{"compound": "neutral Na atom interacting with a neutral W atom in vacuum", "system": "lowest-energy electronic solution found, interaction potential in units of the bare nucleus–nucleus Coulomb energy", "method": "scalar-relativistic r²SCAN", "remark": "not checked against measurements; lacks spin-orbit coupling, which matters here", "V(r)/[Z₁Z₂e²/(4πε₀r)] at a separation of 0.9 Å": 0.0111, "V(r)/[Z₁Z₂e²/(4πε₀r)] at a separation of 1 Å": 0.00815, "V(r)/[Z₁Z₂e²/(4πε₀r)] at a separation of 1.1 Å": 0.00595, "V(r)/[Z₁Z₂e²/(4πε₀r)] at a separation of 1.2 Å": 0.00428, "V(r)/[Z₁Z₂e²/(4πε₀r)] at a separation of 1.3 Å": 0.00311, "V(r)/[Z₁Z₂e²/(4πε₀r)] at a separation of 1.4 Å": 0.00229}
{"compound": "adsorbate-free Ru(0001) against model SiOCH (methylated a-SiO2, 2.8 Si-bound CH3 and 1.4 OH per square nanometre)", "system": "initial uptake of (1-ethyl-1,4-cyclohexadiene)(ethylbenzene)ruthenium after the inhibitor (dimethylamino)trimethylsilane (100 Pa; a full layer wherever it stays), p_precursor = 10 Pa", "method": "transition-state theory on r²SCAN+rVV10 (no better than guessing on published processes)", "remark": "this method missed its lab check on sticking probabilities; first steps on ideal surfaces, not a film's selectivity; one patch of a glass that a learned potential made; the limits are for a further step that takes 1 s or no time; the slab may have a lower form; this approach missed its lab check on selectivity; uptake on Ru(0001) is rough; uptake on SiOCH may be too low", "lower bound on log10(r_uptake on Ru(0001) / r_uptake on SiOCH) at 350 °C": -2.2, "upper limit of the log10 uptake-rate ratio Ru(0001)/SiOCH at 350 °C": -0.1}
{"compound": "an antiparallel bilayer of PtSe2 in AbC AcB stacking", "system": "under a vertical pressure of 8 GPa, sites lettered from the bottom, anions in capitals", "method": "optB86b-vdW", "remark": "not checked against measurements; sensitive to the choice of valence shells", "spacing of the atomic planes bounding the van der Waals gap [Å]": 2.308}
{"compound": "a-In-Zn-O (cation ratio In:Zn = 1:1)", "system": "In atom (bonded to 6 O at 2.04 to 2.49 Å), no defects, quench #4", "method": "r²SCAN with semicore states", "remark": "such values missed their lab check, which had only other elements; a learned potential made the glass", "¹¹⁵In C_Q [MHz]": -349}
{"compound": "diamond cubic Si", "system": "substitutional B atom, defect with full tetrahedral symmetry, q = -1", "method": "PBEsol at r²SCAN's lattice", "average B–Si bond length (4 bonds of the defect B, 64-site supercell, single k-point) [Å]": 2.083}
{"compound": "splitting of chemisorbed AlH3F into adsorbed AlH3 and a fluorine adatom on Al-terminated Al3Ta(110)", "method": "rev-vdW-DF2", "remark": "this method puts whole depositions too far uphill", "ΔE_rxn (species adsorbed separately) [eV]": 0.02}
{"compound": "orthorhombic (Pca2_1) Hf0.5Zr0.5O2(111) ferroelectric capacitor with Ru(0001) electrodes at zero bias", "system": "thickness: 6 cation planes, alloy: ordered, electrodes: hcp Ru strained to the film, model: abrupt single-domain, P reference: cubic fluorite, top interface: +1/4 O per outermost cation, P direction: bottom to top", "method": "LDA on r²SCAN+rVV10 geometries", "remark": "not checked against measurements", "E_⊥ in the film (normal to the film plane, negative if opposing P) [MV/cm]": 0.9}
{"compound": "isolated Cu atom on suspended single-layer h-BN containing a hexavacancy (one hexagonal ring removed)", "system": "as adsorbed, periodic sheet model with 66 atoms", "method": "r²SCAN+rVV10", "energy of the highest occupied state referenced to the atom-side vacuum level [eV]": -4.22, "lowest unoccupied level relative to vacuum on the atom side [eV]": -3.18}
{"compound": "complex-formation equilibrium Ce(C2O4)(H2O)6⁺ + C2O4²⁻ = Ce(C2O4)2(H2O)4⁻ + 2 H2O in aqueous medium", "system": "ligand, in any protonation state: oxalate", "method": "r²SCAN-D4/SMD//B3LYP-D4 with no outer waters", "remark": "the same calculation in ωB97M-V/SMD missed its lab check; the method's mean absolute error on like measurements is 8.8 log units; Ce's f orbital was held fixed, which can move it by several kJ/mol", "decadic logarithm of the complexation constant at 25 °C": 10.8}
{"compound": "bixbyite In2O3", "space_group": "Ia-3", "system": "Mg atom occupying an In lattice site, In site with C2 symmetry, charge state -1, free-carrier scattering neglected, defect concentration 1 × 10²⁰ cm⁻³", "method": "HSE06 (partly with r²SCAN force constants) + T-matrix and Boltzmann transport", "remark": "the same calculation in r2SCAN missed its lab check on dopants that give free carriers; the defect's scattering is probably a little low", "mean phonon relaxation rate due to defect scattering at 0.5 THz [ns⁻¹]": 0.012, "mean phonon relaxation rate due to defect scattering at 1 THz [ns⁻¹]": 0.18, "mean phonon relaxation rate due to defect scattering at 1.5 THz [ns⁻¹]": 0.83, "mean phonon relaxation rate due to defect scattering at 2 THz [ns⁻¹]": 2.5, "mean phonon relaxation rate due to defect scattering at 3 THz [ns⁻¹]": 13, "mean phonon relaxation rate due to defect scattering at 4 THz [ns⁻¹]": 44}
{"compound": "zinc-blende BP", "space_group": "F-43m", "system": "Co on B's site, charge +1, 1 unpaired electron, no free-carrier scattering, 1e20 defects/cm³", "method": "r²SCAN + T-matrix and Boltzmann transport", "remark": "this method missed its lab check on dopants that give free carriers; leaves out scattering by the defect's spin or reorientation; rough, as its spin state depends on the k-points", "κ_lat at 300 K with boundary scattering (L = 20 nm) [W m-1 K-1]": 24.2, "κ_lat at 300 K with boundary scattering (L = 100 nm) [W m-1 K-1]": 47.2, "κ_lat at 300 K with boundary scattering (L = 1000 nm) [W m-1 K-1]": 66.5}
{"compound": "bare tetragonal SrTiO3(001), SrO-ended", "system": "surface Sr atom (bonded to 8 O; 0.2 Å below the surface's top heavy atom; one of 8 alike)", "method": "PBEsol ΔSCF on r²SCAN+rVV10 geometries", "remark": "its lab check passed, but had no case like this; the real surface's full reconstruction is left out; its calibration, in a metal, may not carry over", "strontium 3d5/2 ionisation energy referred to the vacuum level and calibrated against one measured line [eV]": 136.47}
{"compound": "single Mo adatom on Zr-substituted Cu(111) (Zr in 1/4 of the top layer)", "method": "r²SCAN+rVV10", "remark": "not checked against measurements; the added element's arrangement is assumed", "surface migration energy by the hopping mechanism, easiest direction [eV]": 0.087}
{"compound": "Zn_Sn point defect in suspended monolayer 1T-SnS2", "method": "r²SCAN+rVV10+SOC", "remark": "the same atoms are lower as another defect; an unsure charge correction; such values missed their lab check", "charge-state transition level (0/+2) referenced to the VBM [eV]": 0.15, "charge-state transition level (0/+2) under the CBM [eV]": 1.81, "defect level ε(+2/0) with respect to the vacuum level [eV]": -6.97}
{"compound": "clean Rh(111)", "system": "aniline adsorbed, 0.99 nm² surface unit cell", "method": "transition-state theory on optB88-vdW//r²SCAN+rVV10", "remark": "not checked against measurements; its electronic state is in doubt; r2SCAN+rVV10's magnetism here may be an artefact", "Arrhenius E_a for molecular desorption at 250 °C [eV]": 2.60, "log10 of the first-order rate constant for molecular desorption in s⁻¹ at 150 °C": -11.1, "log10 of the first-order rate constant for molecular desorption in s⁻¹ at 250 °C": -5.2, "log10 of the first-order rate constant for molecular desorption in s⁻¹ at 350 °C": -1.2, "log10 of the first-order rate constant for molecular desorption in s⁻¹ at 450 °C": 1.7}
{"compound": "gas-phase reaction SiH3Cl + H2O → SiH2Cl(OH) + H2", "method": "ωB97M(2)//PBE0-D3(BJ)", "enthalpy change of the reaction at 298 K [kJ mol⁻¹]": -89.1}
{"compound": "electron-impact dissociative attachment of SnClBr3 gas forming SnClBr2 and Br⁻", "method": "ωB97M-V//ωB97X-D3(BJ)", "remark": "not checked against measurements", "0 K thermochemical threshold energy [eV]": -0.33}
{"compound": "α-cristobalite SiO2(101) at a coverage of 4.9 NH2 nm⁻²", "system": "band of the symmetric N-H stretch of weakly hydrogen-bonded NH2 bonded to Si (the lower in wavenumber of 2 such; one mode per cell) at the reacting site before the step N-H* + Hf(NEtMe)4 → N-Hf(NEtMe)3* + HNEtMe, 1.6 nm² supercell", "method": "DFT (PBEsol)", "remark": "one of several forms of this termination", "average bond length for the stretching mode [Å]": 1.033}
{"compound": "the reactant complex of the gas-phase reaction HF + Si(OH)3(Si(OH)3) → SiH(OH)3 + SiF(OH)3", "system": "singlet; second reactant: a molecular model of an oxygen vacancy, which is an Si-Si bond; surface modeled: silica", "method": "ωB97M-V//ωB97X-D3(BJ)", "remark": "not checked against measurements", "enthalpy minus the summed enthalpies of the isolated reactants, all at 298 K [kJ mol⁻¹]": -47.0}
{"compound": "neutral Sc atom interacting with a neutral Au atom in vacuum", "system": "zero of energy at infinitely separated atoms, lowest electronic state obtained", "method": "scalar-relativistic LDA", "remark": "not checked against measurements", "interaction energy at a separation of 1.3 Å [eV]": 36.91, "interaction energy at a separation of 1.4 Å [eV]": 22.64, "interaction energy at a separation of 1.5 Å [eV]": 13.35, "interaction energy at a separation of 1.6 Å [eV]": 7.352, "interaction energy at a separation of 1.8 Å [eV]": 0.568, "interaction energy at a separation of 2 Å [eV]": -2.325}
{"compound": "added sodium atom in amorphous SiO2 of low density", "system": "charge state +1, ground-state site in each structural model, averaged over models", "method": "r2SCAN meta-GGA", "remark": "the glass is a bond-switching model", "QTAIM charge of Na [e]": 0.93, "total magnetic moment [μ_B]": 0}
{"compound": "the gas-phase dissociative ionization e⁻ + InClBr2 → InClBr⁺ + Br + 2 e⁻", "method": "CCSD(T)//ωB97X-D3(BJ)", "remark": "not checked against measurements", "0 K thermochemical threshold energy [eV]": 11.13}
{"compound": "cubic diamond (C)", "system": "substitutional Sb atom, overall spin moment 0 μB when the defect charge is +1, 1 μB when it is 0", "method": "HSE06 hybrid DFT", "remark": "such values missed their lab check", "luminescence band width at 0 K for capture of a hole by the defect with charge 0 [eV]": 0.25}
{"compound": "amorphous InGaZnO4 of low density (5.24 g/cm³)", "system": "Ga atom (neighbours O at 1.79, 1.82 and 1.82 Å; nearest metal Ga at 3.27 Å; 1.83 Å from the defect) at an O vacancy (charge +1; the missing O was bonded to 2 Ga and 1 Zn; nearest metals Ga at 1.7 Å, Ga at 1.8 Å, Zn at 3.3 Å, Ga at 3.9 Å and In at 3.9 Å)", "method": "LAK on r²SCAN geometries", "remark": "not checked against measurements; a learned potential made the glass; the isotropic part lacks core polarization; this form is never the stable one in HSE06", "⁶⁹Ga Fermi-contact hyperfine constant [MHz]": 291, "⁶⁹Ga hyperfine tensor eigenvalue closest to zero [MHz]": 262, "intermediate-magnitude principal value of the ⁶⁹Ga hyperfine tensor [MHz]": 263, "principal ⁶⁹Ga hyperfine coupling constant of largest magnitude [MHz]": 347}